Computed values

According to SevenNet-l3i5 (machine-learned potential), AlGa2InO6 (space group No. 8) (+0.5% biaxial strain in the (100) plane) has an elastic strain energy of 0.433 meV/atom and a mean in-plane stress σ_∥ (positive = tensile) of 1.192 GPa.
At the PET-MAD-S 1.6 (machine-learned potential) level, Sn8ZnNi (space group No. 21) (-0.75% biaxial strain in the (100) plane) shows an elastic strain energy of 0.623 meV/atom and a mean in-plane stress σ_∥ (positive = tensile) of -0.543 GPa.
At the PET-OMat-S (machine-learned potential) level, InBP2 (space group No. 160) (+3% biaxial strain in the (10-10) plane, other dimensions held) shows an elastic strain energy of 20.88 meV/atom and a mean in-plane stress σ_∥ (positive = tensile) of 5.739 GPa.
According to PET-MAD-S 1.6 (machine-learned potential), LaZnKH6 (space group No. 156) (+1.5% shear strain between [0001] and [1-100]) has an elastic strain energy of 0.381 meV/atom and a τ_shear of 0.741 GPa.
At the DFT-PBEsol level, Pt2Co3Fe5 (space group No. 123) (-2% biaxial strain in the (001) plane) (remark: doubtful) shows an elastic strain energy of 5.855 meV/atom.
According to PET-MAD-S 1.6 (machine-learned potential), GeSi2C2 (space group No. 160) (-0.8% biaxial strain in the (0001) plane) has an elastic strain energy of 1.753 meV/atom and a mean in-plane stress σ_∥ (positive = tensile) of -2.829 GPa.
At the PET-OMAD-S (machine-learned potential) level, orthorhombic perovskite barium titanate (-2% biaxial strain in the (001) plane) shows an elastic strain energy of 11.24 meV/atom and a mean in-plane stress σ_∥ (positive = tensile) of -7.327 GPa.
According to DFT (LDA), SnSb2Se2Te2 (space group No. 160) (+3% uniaxial strain along [1-100], other dimensions held) has an elastic strain energy of 6.903 meV/atom and a longitudinal stress in uniaxial tension (+) or compression (−) of 2.522 GPa.
At the PET-OMAD-S (machine-learned potential) level, Al10MoW (space group No. 149) (-2% biaxial strain in the (0001) plane) shows an elastic strain energy of 11.07 meV/atom and a mean in-plane stress σ_∥ (positive = tensile) of -6.327 GPa.
According to PBE+D3, cubic K2SiF6 (space group Fm-3m) (+0.8% uniaxial strain along [001]) has an elastic strain energy of -0.139 meV/atom and a longitudinal stress in uniaxial tension (+) or compression (−) of 0.179 GPa.
At the BLYP+D3(BJ) level, 2H-tin disulfide (space group No. 164) (-0.8% biaxial strain in the (0001) plane) (remark: doubtful: it relaxed to a cell whose proportions differ from the given one's by over 8%) shows an elastic strain energy of 1.144 meV/atom and a mean in-plane stress σ_∥ (positive = tensile) of -1.026 GPa.
At the DFT-PBEsol level, ScB12 (space group Fm-3m) (-0.75% biaxial strain in the (110) plane) shows an elastic strain energy of 1.897 meV/atom and a mean in-plane stress σ_∥ (positive = tensile) of -4.335 GPa.
At the DFT-PBEsol level, CdZn4MgO6 (space group No. 156) (-0.8% biaxial strain in the (0001) plane) (remark: doubtful: it includes the strain energy of another functional's geometry) shows an elastic strain energy of -2.075 meV/atom.
According to AM05+U, Ni2AsBr (space group No. 115) (+3.6% uniaxial strain along [100], other dimensions held) has an elastic strain energy of 7.060 meV/atom and a longitudinal stress in uniaxial tension (+) or compression (−) of 3.600 GPa.
At the DFT-PBEsol level, Sn2GeTe3 (space group P-3m1) (-2% biaxial strain in the (0001) plane) (remark: doubtful) shows an elastic strain energy of 5.271 meV/atom.
At the PET-OMat-S (machine-learned potential) level, a sheet of WMoTe4 (+1.5% uniaxial strain in its plane, at right angles to a shortest lattice vector, other dimensions held) shows an elastic strain energy of 1.956 meV/atom and a 2D uniaxial stress σ (positive in tension) of 1.167 N/m.
At the DFT (LDA) level, hcp silver (-2% biaxial strain in the (0001) plane) (remark: doubtful) shows an elastic strain energy of 10.64 meV/atom.
At the non-SCC DFTB (tight binding) level, SiO2 (space group Ima2) (-1.2% biaxial strain in the (001) plane) shows an elastic strain energy of 2.003 meV/atom and a mean in-plane stress σ_∥ (positive = tensile) of -1.597 GPa.
According to PET-OMAD-S (machine-learned potential), Li3V3S5Se (space group Cm) (+1.5% biaxial strain in the (001) plane, other dimensions held) has an elastic strain energy of 3.777 meV/atom and a mean in-plane stress σ_∥ (positive = tensile) of 2.682 GPa.
At the SevenNet-l3i5 (machine-learned potential) level, FeRuS4 (space group No. 10) (+1.5% biaxial strain in the (010) plane, other dimensions held) shows an elastic strain energy of 6.704 meV/atom and a mean in-plane stress σ_∥ (positive = tensile) of 4.654 GPa.
At the MACE-MPA-0 (machine-learned potential) level, RbFeCl3 (space group P63/mmc) (+2% biaxial strain in the (0001) plane) shows an elastic strain energy of 1.907 meV/atom and a mean in-plane stress σ_∥ (positive = tensile) of 0.515 GPa.
At the DFT-PBE level, HgCdS2 (space group No. 160) (-0.5% uniaxial strain along [11-20]) shows an elastic strain energy of 0.098 meV/atom and a longitudinal stress in uniaxial tension (+) or compression (−) of -0.235 GPa.
At the DFT-HSE06 level, CdZn3O4 (space group Pm) (-3% biaxial strain in the (001) plane) (remark: doubtful: it includes the strain energy of another functional's geometry) shows an elastic strain energy of 1.887 meV/atom.
According to GFN1-xTB (tight binding), GeC5Si2 (space group No. 8) (+1% uniaxial strain along [100]) has an elastic strain energy of 1.445 meV/atom and a longitudinal stress in uniaxial tension (+) or compression (−) of 4.688 GPa.
According to PET-OMat-S (machine-learned potential), In2Sc2YN5 (space group No. 160) (+2.4% biaxial strain in the (0001) plane) has an elastic strain energy of 16.78 meV/atom and a mean in-plane stress σ_∥ (positive = tensile) of 8.497 GPa.
According to PET-MAD-S 1.6 (machine-learned potential), AlGa2InP4 (space group No. 8) (-2% biaxial strain in the (010) plane) has an elastic strain energy of 8.915 meV/atom and a mean in-plane stress σ_∥ (positive = tensile) of -3.363 GPa.
At the DFT-r2SCAN level, rhombohedral AlBiO3 (+1% biaxial strain in the (0001) plane) shows an elastic strain energy of 2.575 meV/atom and a mean in-plane stress σ_∥ (positive = tensile) of 4.076 GPa.
According to DFT-PBEsol, a nanosheet of SbNbTe4 (+3% uniaxial strain in its plane, at right angles to a shortest lattice vector) (remark: doubtful) has an elastic strain energy of 3.802 meV/atom.
According to rVV10, PtSn2S3Se3 (space group No. 8) (+0.8% biaxial strain in the (001) plane) has an elastic strain energy of 1.156 meV/atom and a mean in-plane stress σ_∥ (positive = tensile) of 0.964 GPa.
At the DFT-PBEsol level, GaIn2As3 (space group No. 156) (+3% biaxial strain in the (0001) plane) shows an elastic strain energy of 16.61 meV/atom and a mean in-plane stress σ_∥ (positive = tensile) of 3.242 GPa.
According to PET-MAD-S 1.6+D3(BJ) (machine-learned potential), YInN2 (space group Cm) (+3.6% biaxial strain in the (010) plane) has an elastic strain energy of 36.02 meV/atom and a mean in-plane stress σ_∥ (positive = tensile) of 11.24 GPa.
At the MACE-MPA-0 (machine-learned potential) level, Mo4W (space group No. 69) (+2% biaxial strain in the (001) plane) shows an elastic strain energy of 17.19 meV/atom and a mean in-plane stress σ_∥ (positive = tensile) of 8.431 GPa.